DFT results

Ga2O3 (amorphous), Ga atom (bonded to 4 O; 3.59 Å from the defect) at an O vacancy (charge +2; the missing O was bonded to 3 Ga; nearest metals Ga at 2.4 Å, Ga at 2.7 Å, Ga at 2.8 Å, Ga at 3.0 Å and Ga at 3.0 Å) by r²SCAN (remark: not checked against measurements; a learned potential made the glass; without the cell's charged background, about 0.2 eV higher per unit of positive charge; with the core hole its sign may differ) -> initial-state Ga 1s binding energy relative to the average for gallium in the defect-free film 0.49 eV, initial-state Ga 1s core-level shift (CLS) from the same atom's binding energy in the pristine structure -0.06 eV
amorphous oxide of Ga and Zn in the atomic ratio 2:1, Ga atom (neighbours O at 1.84, 1.85 and 1.97 Å; H at 1.56 Å; nearest metal Zn at 3.06 Å; 1.56 Å from the defect) at interstitial H (charge -1; as H on metal; nearest metals Ga at 1.6 Å, Ga at 2.0 Å, Ga at 2.5 Å, Ga at 3.1 Å and Zn at 3.4 Å) by r²SCAN (remark: not checked against measurements; a learned potential made the glass; usually not the lowest form at this charge; without the cell's charged background, about 0.2 eV higher per unit of positive charge; with the core hole its sign may differ) -> initial-state Ga 1s binding energy relative to the average for gallium in the defect-free film 0.43 eV, initial-state Ga 1s core-level shift (CLS) from the same atom's binding energy in the pristine structure -0.19 eV
amorphous oxide of Ga and Zn in the atomic ratio 5:1, Ga atom (bonded to 4 O; 3.97 Å from the defect) (the lower in shift of 2 such) at an O vacancy (charge 0; the missing O was bonded to 3 Ga and 1 Zn; nearest metals Ga at 1.6 Å, Ga at 1.8 Å, Ga at 2.1 Å, Zn at 2.7 Å and Ga at 3.5 Å) by r²SCAN (remark: not checked against measurements; a learned potential made the glass; with the core hole its sign may differ) -> initial-state Ga 1s binding energy relative to the average for gallium in the defect-free film -0.30 eV, initial-state Ga 1s core-level shift (CLS) from the same atom's binding energy in the pristine structure 0.05 eV
amorphous oxide of Ga and Zn in the atomic ratio 1:1, Ga atom (bonded to 5 O; 3.19 Å from the defect) at an O vacancy with one H 2.4 Å away (charge -1; as H on metal; the missing O was bonded to 1 Ga and 2 Zn; the metals nearest to the vacant site are Ga at 1.4 Å, Zn at 1.6 Å, Zn at 1.7 Å, Ga at 3.3 Å and Ga at 3.4 Å) by r²SCAN (remark: not checked against measurements; a learned potential made the glass; metals trap two of the electrons; without the cell's charged background, about 0.2 eV higher per unit of positive charge; with the core hole its sign may differ) -> initial-state Ga 1s binding energy relative to the average for gallium in the defect-free film -0.14 eV, initial-state Ga 1s core-level shift (CLS) from the same atom's binding energy in the pristine structure -0.24 eV
amorphous phase of In-Ga-Zn-O with 1:2:1 cation stoichiometry, Ga atom (bonded to 4 O; to 5 O without the defect; 2.35 Å from the defect) at an O vacancy (charge +2; the missing O was bonded to 1 In and 2 Ga; nearest metals Ga at 2.1 Å, Ga at 2.3 Å, In at 3.2 Å, In at 3.4 Å and Ga at 3.5 Å) by r²SCAN (remark: not checked against measurements; a learned potential made the glass; the structure isn't a minimum in HSE06; includes a lasting rearrangement of the glass; without the cell's charged background, about 0.2 eV higher per unit of positive charge; with the core hole its sign may differ) -> initial-state Ga 1s binding energy relative to the average for gallium in the defect-free film 0.32 eV, initial-state Ga 1s core-level shift (CLS) from the same atom's binding energy in the pristine structure 0.39 eV
amorphous In-Ga oxide (In:Ga = 1:5), Ga atom (bonded to 4 O; 3.88 Å from the defect) at an O vacancy (charge +2; the missing O was bonded to 3 Ga; nearest metals Ga at 1.8 Å, Ga at 2.3 Å, Ga at 2.4 Å, Ga at 2.5 Å and In at 3.5 Å) by r²SCAN (remark: not checked against measurements; a learned potential made the glass; without the cell's charged background, about 0.2 eV higher per unit of positive charge; with the core hole its sign may differ) -> initial-state Ga 1s binding energy relative to the average for gallium in the defect-free film 0.21 eV, initial-state Ga 1s core-level shift (CLS) from the same atom's binding energy in the pristine structure 0.23 eV
amorphous oxide of In and Ga in the atomic ratio 1:2, Ga atom (bonded to 4 O; 3.10 Å from the defect) at interstitial H (charge +1; as a hydroxyl; nearest metals Ga at 2.5 Å, In at 2.6 Å, Ga at 2.6 Å, In at 2.7 Å and In at 2.9 Å) by r²SCAN (remark: not checked against measurements; a learned potential made the glass; without the cell's charged background, about 0.2 eV higher per unit of positive charge; with the core hole its sign may differ) -> initial-state Ga 1s binding energy relative to the average for gallium in the defect-free film 0.44 eV, initial-state Ga 1s core-level shift (CLS) from the same atom's binding energy in the pristine structure 0.09 eV
amorphous phase of In-Ga-Zn-O with 1:4:1 cation stoichiometry, Ga atom (bonded to 4 O; 3.39 Å from the defect) at an O vacancy (charge +2; the missing O was bonded to 1 In and 2 Ga; nearest metals Ga at 2.6 Å, In at 2.6 Å, Ga at 2.8 Å, Ga at 3.0 Å and Ga at 3.2 Å) by r²SCAN (remark: not checked against measurements; a learned potential made the glass; without the cell's charged background, about 0.2 eV higher per unit of positive charge; with the core hole its sign may differ) -> initial-state Ga 1s binding energy relative to the average for gallium in the defect-free film -0.30 eV, initial-state Ga 1s core-level shift (CLS) from the same atom's binding energy in the pristine structure 0.22 eV
amorphous oxide of Ga and Zn in the atomic ratio 1:2, Ga atom (bonded to 3 O and 1 H; to 4 O without the defect; 1.74 Å from the defect) at an O vacancy holding one H (charge +1; as H on metal; the missing O was bonded to 3 Ga; nearest metals Ga at 1.8 Å, Ga at 1.9 Å, Ga at 2.5 Å, Zn at 3.4 Å and Zn at 3.6 Å) by r²SCAN (remark: not checked against measurements; a learned potential made the glass; includes a lasting rearrangement of the glass; without the cell's charged background, about 0.2 eV higher per unit of positive charge; with the core hole its sign may differ) -> initial-state Ga 1s binding energy relative to the average for gallium in the defect-free film 0.75 eV, initial-state Ga 1s core-level shift (CLS) from the same atom's binding energy in the pristine structure 0.44 eV
amorphous oxide of In and Ga in the atomic ratio 2:1, Ga atom (neighbours O at 1.83, 1.84 and 1.86 Å; H at 1.61 Å; nearest metal Ga at 3.06 Å; 1.61 Å from the defect) at an O vacancy holding two H (charge +2; as one H on metal and a hydroxyl; the missing O was bonded to 2 In and 2 Ga; nearest metals Ga at 1.8 Å, Ga at 1.9 Å, In at 2.7 Å, In at 3.2 Å and Ga at 3.5 Å) by r²SCAN (remark: not checked against measurements; a learned potential made the glass; includes a lasting rearrangement of the glass; without the cell's charged background, about 0.2 eV higher per unit of positive charge; with the core hole its sign may differ) -> initial-state Ga 1s binding energy relative to the average for gallium in the defect-free film 0.70 eV, initial-state Ga 1s core-level shift (CLS) from the same atom's binding energy in the pristine structure 0.20 eV
amorphous InGaZnO4, Ga atom (bonded to 4 O; to 5 O without the defect; 3.23 Å from the defect) at an O vacancy with one H 2.2 Å away (charge -1; as H on metal; the missing O was bonded to 1 Ga and 2 Zn; the metals nearest to the vacant site are Zn at 1.6 Å, Ga at 1.7 Å, Zn at 1.7 Å, Zn at 2.7 Å and Zn at 3.3 Å) by r²SCAN (remark: not checked against measurements; a learned potential made the glass; it may ionize in a larger cell; metals trap two of the electrons, and in HSE06 such forms are almost never as stable as charge +1; without the cell's charged background, about 0.2 eV higher per unit of positive charge; with the core hole its sign may differ) -> initial-state Ga 1s binding energy relative to the average for gallium in the defect-free film -0.18 eV, initial-state Ga 1s core-level shift (CLS) from the same atom's binding energy in the pristine structure 0.26 eV
amorphous phase of In-Ga-Zn-O with 2:3:1 cation stoichiometry, Ga atom (bonded to 5 O; 3.56 Å from the defect) at an O vacancy holding two H (charge +2; as one H on metal and a hydroxyl; the missing O was bonded to 1 In, 2 Ga and 1 Zn; nearest metals Ga at 1.8 Å, Ga at 2.3 Å, In at 2.4 Å, Zn at 2.8 Å and Ga at 3.4 Å) by r²SCAN (remark: not checked against measurements; a learned potential made the glass; without the cell's charged background, about 0.2 eV higher per unit of positive charge; with the core hole its sign may differ) -> initial-state Ga 1s binding energy relative to the average for gallium in the defect-free film -0.08 eV, initial-state Ga 1s core-level shift (CLS) from the same atom's binding energy in the pristine structure 0.08 eV
amorphous phase of In-Ga-Zn-O with 2:1:2 cation stoichiometry, Ga atom (bonded to 5 O; to 4 O without the defect; 3.01 Å from the defect) at an O vacancy (charge +2; the missing O was bonded to 2 In, 1 Ga and 1 Zn; nearest metals Ga at 2.1 Å, Zn at 2.4 Å, In at 2.4 Å, In at 2.7 Å and Ga at 3.0 Å) by r²SCAN (remark: not checked against measurements; a learned potential made the glass; includes a lasting rearrangement of the glass; without the cell's charged background, about 0.2 eV higher per unit of positive charge; with the core hole its sign may differ) -> initial-state Ga 1s binding energy relative to the average for gallium in the defect-free film 0.15 eV, initial-state Ga 1s core-level shift (CLS) from the same atom's binding energy in the pristine structure 0.02 eV